Calculated properties

formula & symmetry & system & functional & result \\
\hline
HfCrNb2C4 & C2/m, No. 12 & keeping the TiCrNb2C4 lattice & GGA-PBEsol & electronic density of states near the Fermi level (within about 0.2 eV) 0.399 states/eV per atom; spin polarisation near the Fermi level 16.42 %; largest on-site spin moment 1.531 μ_B \\
Ba5Hg & C2/m, No. 12 & - & GGA-PBEsol & B0 11 GPa \\